DFT results

Compound & Case & Theory & Result \\
\hline
gaseous SnHCl3⁻ & doublet, anion of: trichlorohydridotin & ωB97X-D3(BJ) & interatomic distance d(Sn-H) 1.728 Å; shortest centre–ligand Sn–Cl bond distance 2.484 Å; longest Sn–Cl distance from the central atom to a ligand 2.503 Å; minimum Cl-Sn-Cl angle 117 deg; ∠(Cl–Sn–Cl)_max 122 deg; smallest angle subtended at tin by its chlorine and hydrogen neighbours 95 deg \\
gaseous SnHCl3 & name: trichlorohydridotin & ωB97X-D3(BJ) & interatomic distance d(Sn-H) 1.683 Å; Sn–Cl distance (center to ligand) 2.289 Å; ∠Cl–Sn–Cl 107 deg; ∠Cl–Sn–H 111 deg \\
gaseous SnH2(CF3)⁻ & singlet, anion of: dihydrido(trifluoromethyl)tin & ωB97X-D3(BJ) & Sn–H distance (center to ligand) 1.781 Å; interatomic distance d(Sn-C) 2.285 Å; ∠C–Sn–H 91 deg; ∠H–Sn–H 93 deg \\
gaseous SnH2(NMe2)2 & name: bis(dimethylamido)dihydridotin & ωB97X-D3(BJ) & Sn–H distance (center to ligand) 1.712 Å; Sn–N distance (center to ligand) 2.010 Å; ∠H–Sn–H 113 deg; smallest angle subtended at tin by its hydrogen and nitrogen neighbours 105 deg; θ$_{max}$(H–Sn–N) 116 deg; ∠N–Sn–N 102 deg \\
gaseous SnH2(NCMe) & name: (acetonitrile)dihydridotin & ωB97X-D3(BJ) & Sn–H distance (center to ligand) 1.765 Å; interatomic distance d(Sn-N) 2.388 Å; ∠H–Sn–H 92 deg; ∠H–Sn–N 85 deg \\
gaseous SnHF2 & name: difluorohydridotin & ωB97X-D3(BJ) & interatomic distance d(Sn-H) 1.735 Å; Sn–F distance (center to ligand) 1.921 Å; ∠F–Sn–F 102 deg; ∠F–Sn–H 106 deg \\